According to r2SCAN+rVV10, a (001) slab of FeSiO3 (C2/c) (d_slab = 5.0 Å) (remark: doubtful: it includes the strain energy of another functional's geometry) has a surface energy of 1.2 J/m².
According to PBEsol, a (100) slab of monoclinic InGaO3 (d_slab = 19.0 Å) has a surface energy of 0.5 J/m².
At the PBE level, a (001) slab of TiTa2Si6 (C222) (d_slab = 19.8 Å) shows a surface energy of 2.4 J/m².
According to PET-OMAD-S (machine-learned potential), a (100) slab of ScTaGa2Si2 (C2) (d_slab = 6.7 Å) (remark: doubtful: the cell's symmetry or starting geometry may have kept it from a lower structure) has a surface energy of 1.4 J/m².
At the PET-OMAD-S (machine-learned potential) level, the (010) surface of ZrTiSi2 (P21/m) (3.7 Å film) shows a surface energy of 2.0 J/m².
According to vdW-DF-cx, the (010) surface of HfTiO4 (Pc) (5.0 Å film) (remark: doubtful: it includes the strain energy of another functional's geometry) has a surface energy of 1.1 J/m².
At the PET-OMat-S (machine-learned potential) level, a (110) slab of FeCo2Pd (P4mm) (d_slab = 3.7 Å) shows a surface energy of 2.0 J/m².
According to PBE, a (010) slab of ordered PdGe0.5Si0.5 (Pmc21) (d_slab = 18.8 Å) has a surface energy of 1.4 J/m².